- Ga_In near the a-HfO2/a-In2O3 interface, 3.1 Å into the a-In2O3 from interface 1: HISS (remark: one site in one model; a metastable level in HSE06; the glass itself may hold the carrier; the same calculation in HSE06 missed its lab check) +2/+1 trap level above the valence band edge of amorphous In2O3 2.71 eV